Simulation summary

DFT (LDA) predicts that the polar Pca2₁ phase of ZrO2 with 6.25 cat.% Ti ((111) film at -2% biaxial strain, one quasi-random Zr30Ti2O64 cell, single domain, axis 1 the long one and 3 along the polarization as counted from fluorite) (remark: not checked against measurements) has a piezoelectric stress coefficient e33 of -2.43 C/m2, a piezoelectric stress coefficient e31 of -1.14 C/m2, a piezoelectric stress coefficient e32 of -2.05 C/m2, a piezoelectric stress coefficient e15 of -0.18 C/m2 and a piezoelectric stress coefficient e24 of 0.85 C/m2.
DFT-PBEsol gives the polar Pca2₁ phase of Hf0.5Zr0.5O2 with 6.25 cat.% Ge ((111) film at -2% biaxial strain, one quasi-random Hf15Zr15Ge2O64 cell, single domain, axis 1 the long one and 3 along the polarization as counted from fluorite) (remark: not checked against measurements) a piezoelectric stress coefficient e33 of -2.36 C/m2, a piezoelectric stress coefficient e31 of -2.35 C/m2, a piezoelectric stress coefficient e32 of -2.35 C/m2, a piezoelectric stress coefficient e15 of -0.39 C/m2 and a piezoelectric stress coefficient e24 of 0.98 C/m2.